When ZrVSiGe (space group Pmm2) (at 10 GPa) is calculated with PBE, the N(E) within ~0.2 eV of E$_{F}$ is 0.519 states/eV per atom. We ran r2SCAN on ReNBr (space group P$\bar{6}$m2, #187) and found that its N(E) within ~0.2 eV of E$_{F}$ is 0.645 states/eV per atom.